Simulation summary

Within r2SCAN meta-GGA, Pu2O2Te (I4/mmm, tetragonal) is found to have a total magnetic moment per atom of 2.00 μB per atom.
ordered CdGeAs1.5P0.5 (C2, monoclinic) was studied in HSE06 hybrid DFT, where its total magnetic moment per atom equals 0.00 μB per atom.
Within r2SCAN meta-GGA, LiCuO2 (C2/m) is found to have a total magnetic moment per atom of 0.00 μB per atom.
Mg5Ta3N8 (C2/m, monoclinic) was studied in r2SCAN meta-GGA, where its total magnetic moment per atom equals 0.00 μB per atom.
NaPO2NH (R-3, rhombohedral) was studied in r2SCAN meta-GGA, where its total magnetic moment per atom equals 0.00 μB per atom.
NaLaSn (P63/mmc) was studied in r2SCAN meta-GGA, where its total magnetic moment per atom equals 0.00 μB per atom.
In32O47S (C2, monoclinic) was studied in r²SCANh, where its total magnetic moment per atom equals 0.00 μB per atom.
Er3Ni6Si2 (Im-3m, cubic) was studied in r2SCAN meta-GGA (remark: 4f moments left out), where its total magnetic moment per atom equals 0.00 μB per atom.